When orthorhombic Au₄BrCl₃ in Imm2, orthorhombic is calculated with HSE06 (remark: doubtful: it includes the strain energy of another functional's geometry), the energy of mixing from AuCl and AuBr in the I41/amd structure is 0.340 meV/atom.
When orthorhombic Au₄Br₃Cl in Imm2, orthorhombic is calculated with HSE06 (remark: doubtful: it includes the strain energy of another functional's geometry), the energy of mixing from AuCl and AuBr in the I41/amd structure is 0.806 meV/atom.